Calculated properties

[r²SCAN shifted to the HSE06 gap] Rb₃BiSb₂O₆ (P3̄m1): static refractive index n(0) = 2.05, electronic dielectric constant = 4.22, n at 589 nm = 2.20, long-wavelength Δn = 0.100, 589 nm birefringence = 0.178, E_onset (direct absorption, α = 1/μm) = 2.45 eV
[r²SCAN shifted to the HSE06 gap] Ba2NbN3 (C2/c): E_onset (direct absorption, α = 1/μm) = 3.00 eV, calculated excess of the optical onset over the energy gap = 0.08 eV, E_onset (direct absorption, α = 10/μm) = 3.39 eV, direct absorption coefficient at 589 nm = 0.00 per μm, maximum theoretical PV efficiency for a 0.5-micrometer-thick absorber (direct absorption only) = 4.4 %
[r2SCAN meta-GGA] BaCu₄S₃ (Pnma): average Ba Bader charge = 1.46 e, average Cu Bader charge = 0.40 e, average S Bader charge = -1.02 e
[r²SCAN+rVV10] Au(SeO₃)Cl (P1̄): second-order elastic constant C45 = 5.3 GPa, second-order elastic constant C46 = -2.2 GPa, second-order elastic constant C56 = -1.0 GPa